Simulation summary

crystal & space group & theory & result \\
\hline
MgTi$_2$O$_{10}$As$_2$ & P2$_1$/c & r2SCAN & formation energy -2.38 eV per atom \\
potassium thioantimonate & R3c & r2SCAN & electronic permittivity 3.62; lowest optical vibration at Γ 23 cm⁻¹; highest vibration at Γ, with the longitudinal shift 393 cm⁻¹; mean frequency of the polar vibrations 94 cm⁻¹ \\